Computed values

r2SCAN gives VCoNiPt in No. 47 a field gradient Vzz (Pt) of 5.18 ×10²¹ V/m² and a field gradient's asymmetry (Pt) of 0.81.

r2SCAN predicts that SrIr4In6 in I-42m has a quadrupole coupling size (Ir) of 389 MHz and a highest NQR line (Ir) of 195 MHz.